Simulation summary

crystal; system; functional; remark; net growth per cycle (GPC) of Ru at 100 °C [atoms/nm²]; net growth per cycle (GPC) of Ru at 200 °C [atoms/nm²]; net growth per cycle (GPC) of Ru at 300 °C [atoms/nm²]; net growth per cycle (GPC) of Ru at 400 °C [atoms/nm²]
thermal ALD of ruthenium films on Ru(0001) from Ru(CH2CHCHCH2)(CO)3, with HCHO as the second reactant; doses: 10 Pa for 2 s then 100 Pa for 10 s, with 5 s purges; a mean-field microkinetic model on rev-vdW-DF2 (worse than guessing on published processes); "this model missed its lab check; the precursor already loosens a ligand as it lands; the model has no sink for the precursor's carbon, so any that stays limits growth; no growth of Ru, with solid C favoured; that may be false, as this functional puts deposition too far uphill"; 0.00; 0.00; 0.00; 0.018